Calculated properties

Q: What does HSE06 give for Na2AuCuSe2 (C2/m)?
A: The calculated minimum direct band gap is 1.718 eV.

Q: What does rev-vdW-DF2 give for monoclinic Li2CaI4 (#12)?
A: The calculated minimum direct band gap is 3.904 eV.

Task: estimate the HSE06 result for triclinic AlPOS3 (#1).
Answer: calculated minimum direct band gap 4.322 eV and orientationally averaged effective hole mass (harmonic average) 1.487 mₑ

Q: What does r2SCANh give for monoclinic HgZn3S4 (#8) (pressure: 0.5 GPa)?
A: The calculated minimum direct band gap is 2.236 eV.

Task: estimate the HSE06 result for trigonal NaInSe2 (#164) ((0001) biaxial strain, ε = -3%).
Answer: calculated minimum direct band gap 2.154 eV

Q: What does GW (G0W0@r2SCAN) give for rhombohedral Cd5SSe3Te (#160)?
A: The calculated minimum direct band gap is 0.881 eV.

Task: estimate the HSE06 result for tetragonal K2Ca2BiAs (#99) (biaxially strained by +1.5% in the (001) plane, cell otherwise fixed).
Answer: calculated minimum direct band gap 1.594 eV

Q: What does HSE06 give for rhombohedral TlGaF6 (#148)?
A: The calculated minimum direct band gap is 5.038 eV.